First-principles data

* Al2CdSeS3 in P1, triclinic, T/K = 300: DFT-r2SCAN phonon frequency below which 50% of the heat is carried 32 1/cm, phonon frequency below which 90% of the heat is carried 69 1/cm